Computed values

We ran MACE-MPA-0 (machine-learned potential) on orthorhombic GaMnSi [Pnma] and found that its frequency of the lowest Γ-point optical mode (negative values denote imaginary frequencies) is 112.3 cm⁻¹.